DFT results

single Zn adatom at a close-packed step of Au(100); GGA-PBEsol (remark: the same calculation in r2SCAN+rVV10 missed its lab check on metal adatoms); E$_{ad}$ at the lower side of the step edge (isolated-atom reference, negative = stable): -2.122 eV
a single Al adatom at an A step (with a square microfacet), with Ag in every second site of its edge, of Al(111); r2SCAN+rVV10 (remark: this method missed its lab check on metal adatoms; the adatom is metastable, as it's lower once it enters or rearranges the surface; the added element's arrangement is assumed); E$_{ad}$ at the lower side of the step edge (isolated-atom reference, negative = stable): -3.588 eV